HSE06 predicts that CoCuInBi (space group Pmc2<sub>1</sub>) has a density of states within about 0.2 eV of the Fermi energy of 0.437 states/eV per atom.

optPBE-vdW gives ZrAuGa (11-20) (space group P6<sub>3</sub>mc) (6.5 Å thick) a density of states within about 0.2 eV of the Fermi energy of 0.970 states/eV per atom.

HSE06 predicts that Nb<sub>2</sub>S (100) (space group C2/m) (20.4 Å thick) has a vacuum work function of 3.9 eV.

LDA+SOC predicts that a lead substitutional on tin (Pb<sub>Sn</sub>) in MgAg<sub>2</sub>SnSe<sub>4</sub> (space group I-4) (1 of 4 replaced) has a substitution energy of 0.8 eV.

MS-B86bl gives a titanium substitutional on niobium (Ti<sub>Nb</sub>) (site 2 of 4) in VNb<sub>4</sub>O<sub>12</sub> (space group P1) (1 of 8 replaced) a net spin magnetisation per cell of 0.998 μ_B and a maximum site-projected spin moment of 0.959 μ_B.

HSE06 predicts that FeCo<sub>3</sub>Ge (010) (space group Cmcm) (14.1 Å thick) has a computed bandgap of 0.0 eV.

r2SCAN predicts that Cs<sub>3</sub>Bi<sub>2</sub>Cl<sub>9</sub> (0001) (space group P321) (9.4 Å thick) has an electron affinity χ of 3.0 eV.

PBEsol predicts that a neutral thallium-on-chlorine antisite (Tl<sub>Cl</sub>) (site 2 of 2) in AgCuTl<sub>2</sub>Cl<sub>6</sub> (space group I4/mmm) (calculated in a cell of 30 atoms) has a density of states within about 0.4 eV of the Fermi energy of 0.244 states/eV per atom.

r2SCAN predicts that KAgF<sub>3</sub> (001) (space group Pnma) (12.0 Å thick) has an average nearest-neighbor distance of 2.191 angstrom, a geometric slab thickness excluding atomic radii of 11.05 angstrom and a shortest nearest-neighbor distance of 2.019 angstrom.

r2SCAN gives a nitrogen substitutional on oxygen (N<sub>O</sub>) (next to 1 H and 1 Se) in KHSeO<sub>3</sub> (space group P-1) (1 of 12 replaced) a net spin magnetisation per cell of 1 μ_B and a maximum site-projected spin moment of 0.596 μ_B.

r2SCAN predicts that SnSi3C2Ge2 (space group Fmm2) has a unit-cell parameter a of 6.436 angstrom, a length of lattice vector b of 7.680 angstrom and a lattice parameter c of 10.62 angstrom.

optB88-vdW gives Hf<sub>5</sub>CN<sub>4</sub> (space group C2/m) (remark: doubtful: it includes the strain energy of another functional's geometry) an E<sub>form</sub> of -1.9 eV per atom.

HSE06+D3(BJ) predicts that a gallium substitutional on tin (Ga<sub>Sn</sub>) in SnH<sub>2</sub>F<sub>2</sub> (space group P2<sub>1</sub>) (1 of 6 replaced) (remark: doubtful: differences from other cells or methods may come from unequal k-meshes, smearings or other settings) has a maximum site-projected spin moment of 0.216 μ_B.

r2SCAN+D3(BJ) gives an yttrium substitutional on niobium (Y<sub>Nb</sub>) in 2H-NbS<sub>2</sub> (1 of 8 replaced) a unit-cell parameter a of 3.394 angstrom, a lattice parameter c of 11.98 angstrom, an average distance from the dopant site to its 6 nearest neighbors of 2.635 angstrom and a volume change per atom of 4.004 %.

r2SCAN predicts that a neutral lanthanum interstitial (La<sub>i</sub>) in La<sub>2</sub>Ru<sub>3</sub>CoGa<sub>4</sub> (space group P-4m2) (calculated in a cell of 30 atoms) (remark: doubtful) has a maximum host-atom displacement of 1.981 angstrom.

optPBE-vdW predicts that an indium substitutional on tin (In<sub>Sn</sub>) in La<sub>3</sub>Ir<sub>2</sub>PtSn<sub>3</sub> (space group P31m) (1 of 9 replaced) (remark: doubtful: it includes the strain energy of another functional's geometry) has a substitution energy of 0.3 eV.

r2SCAN+rVV10 predicts that Ga substituting for Al (site 8 of 15) in Co4Al13 (space group Pnnm) (1 in 78) has a density of states within about 0.4 eV of the Fermi energy of 0.292 states/eV per atom.

GAM predicts that a tin substitutional on arsenic (Sn<sub>As</sub>) (site 1 of 3) in ordered In<sub>0.4</sub>Ga<sub>0.6</sub>As<sub>0.6</sub>Sb<sub>0.4</sub> (space group Cm) (1 of 9 replaced) (remark: doubtful) has a substitution energy of 1.0 eV.

HSE06 gives a neutral hydrogen-site vacancy (V<sub>H</sub>) (2-fold site) in KH<sub>3</sub>Cu<sub>2</sub>P<sub>2</sub>O<sub>8</sub>F<sub>2</sub> (space group C2/m) (calculated in a cell of 36 atoms) (remark: doubtful) a computed maximum bandgap in the neighbourhood of the Fermi energy of 3.206 eV.

HSE06 predicts that Cs<sub>5</sub>AuBr<sub>4</sub> (110) (space group I4/mmm) (14.4 Å thick) has a specific surface energy of 0.1 J m⁻².

PBEsol gives a gold substitutional on magnesium (Au<sub>Mg</sub>) in ordered Mg<sub>0.25</sub>Zn<sub>0.75</sub>S<sub>0.25</sub>Se<sub>0.75</sub> (space group Cm) (1 of 4 replaced) a substitution energy of 3.5 eV.

r2SCAN+rVV10 predicts that the (010) surface of FeAsSe (space group P21/c) (11.6 Å film) has an ionization potential (IP) of 4.8 eV.

SevenNet-l3i5 (machine-learned potential) gives ordered Hf<sub>3</sub>Te<sub>0.75</sub>S<sub>0.25</sub> (space group P1) an average volume per atom of 21 A^3/atom.

HSE12s predicts that Ir substituting for Fe in L12 Fe3Pt (space group Pm-3m) (1 in 24) (remark: doubtful: the run may have ended in a false, metastable or unconverged electronic or spin state) has a density of states within about 0.4 eV of the Fermi energy of 0.347 states/eV per atom and a spin polarisation near the Fermi level of -48.67 %.